First-principles data

Formula; Functional; Remark; Result
trigonal PtSe2(0001)/α-W(111), fit 3; r2SCAN+rVV10; -; "W_sep 2.21 J/m^2; minimum interfacial distance 2.43 Å; contact potential difference 0.777 eV"
Pt3Sn(111) on NaTaO3(001) (orthorhombic perovskite structure); r2SCAN+rVV10; this method failed a lab check: a work of adhesion's change between two substrates; "W_sep 0.730 J/m^2; W_adh (upper limit 2 × metal surface energy) 0.732 J/m^2; wetting angle θ 125 deg"
α-Al(111)/triclinic HfZrO4(101) [baddeleyite (-101)]; r2SCAN+rVV10; this method failed a lab check: work of separation; W_sep 1.12 J/m^2
hexagonal LaCu2(0001)/tetragonal Sr4P2O(101); r2SCAN+rVV10; this method failed a lab check: work of separation; W_sep 1.36 J/m^2
cubic Fe(110)/tetragonal TiH2(101); r2SCAN+rVV10; -; "W_sep 3.37 J/m^2; minimum interfacial distance 1.76 Å; contact potential difference 0.934 eV"
tetragonal PaAs2(001)/NaCl-type PaAs(100), fit 2; r2SCAN+rVV10; -; "W_sep 1.31 J/m^2; minimum interfacial distance 2.83 Å; contact potential difference 1.38 eV"
orthorhombic Nb2C(201)/fcc Cu(110), fit 4; r2SCAN+rVV10; -; "W_sep 3.70 J/m^2; minimum interfacial distance 1.96 Å; contact potential difference -0.712 eV"
delafossite PtCoO2(01-12)/cubic YMg(100), fit 3; r2SCAN+rVV10; -; "W_sep 3.66 J/m^2; minimum interfacial distance 2.14 Å; contact potential difference 2.03 eV"
cubic MgPd(110)/rhombohedral NdAlO3(10-14); r2SCAN+rVV10; this method failed a lab check: work of separation; W_sep 1.49 J/m^2
R-3m RbSmO2(10-14) on Fd-3m Si(110); r2SCAN+rVV10; -; "W_sep 1.19 J/m^2; minimum interfacial distance 1.65 Å; interface dipole -3.34 eV"
P21/m HfSe3(001) on Fd-3m Si(110), fit 3; r2SCAN+rVV10; -; "W_sep 1.33 J/m^2; minimum interfacial distance 2.23 Å; interface dipole -0.126 eV"
film of Zr(0001) on CaF2(111); r2SCAN+rVV10; this method failed a lab check: a work of adhesion's change between two substrates; "W_sep 0.790 J/m^2; W_adh (upper limit 2 × metal surface energy) 0.789 J/m^2; wetting angle θ 127 deg"
B2 TmTl(100)/body-centered cubic V(100), fit 3; r2SCAN+rVV10; -; "W_sep 2.93 J/m^2; minimum interfacial distance 2.70 Å; contact potential difference -0.361 eV"
face-centered cubic Pt(100)/cubic CoAl(100), fit 3; r2SCAN+rVV10; -; "W_sep 6.75 J/m^2; minimum interfacial distance 2.54 Å; contact potential difference 1.76 eV"
P63/mmc MoTe2(0001) on R-3m BaTiF6(11-20); r2SCAN+rVV10; -; "W_sep 0.213 J/m^2; minimum interfacial distance 3.14 Å; interface dipole -0.0320 eV"
film of Re(0001) on corundum-type Al2O3(01−12); r2SCAN+rVV10; this method failed a lab check: a work of adhesion's change between two substrates; "W_sep 1.63 J/m^2; W_adh (upper limit 2 × metal surface energy) 1.63 J/m^2; wetting angle θ 119 deg"
tetragonal AgGaSe2(103)/chalcopyrite CuAlTe2(103); r2SCAN+rVV10; -; "W_sep 1.32 J/m^2; minimum interfacial distance 2.39 Å; interface dipole -0.181 eV"
rhombohedral Ca2Pt3O8(0001)/hexagonal MoTe2(0001); r2SCAN+rVV10; -; "W_sep 0.413 J/m^2; minimum interfacial distance 3.36 Å; interface dipole -1.45 eV"
rhombohedral MgCN2(01-12)/orthorhombic Ca2SiO4(110), fit 2; r2SCAN+rVV10; -; "W_sep 0.325 J/m^2; minimum interfacial distance 2.63 Å; interface dipole 0.0877 eV"
1:2 ordered perovskite Ba3MgNb2O9(0001)/tetragonal MnF2(101); r2SCAN+rVV10; -; "W_sep 1.35 J/m^2; minimum interfacial distance 1.99 Å; interface dipole -2.85 eV"
orthorhombic Cu2SnTe3(010)/tetragonal Mo5Si3(101), fit 3; r2SCAN+rVV10; -; "W_sep 2.15 J/m^2; minimum interfacial distance 2.32 Å; contact potential difference 0.178 eV"
hexagonal Mg(10-10)/tetragonal Co2B(101); r2SCAN+rVV10; -; "W_sep 2.74 J/m^2; minimum interfacial distance 2.26 Å; contact potential difference -0.873 eV"
tetragonal AlGaAs2(100) [zincblende (110)]/cubic CsPbCl3(110), fit 2; r2SCAN+rVV10; -; "W_sep 0.591 J/m^2; minimum interfacial distance 2.21 Å; interface dipole 0.482 eV"
tetragonal BaHfN2(001)/orthorhombic Cs2Se3(010); r2SCAN+rVV10; -; "W_sep 0.394 J/m^2; minimum interfacial distance 3.27 Å; interface dipole -0.327 eV"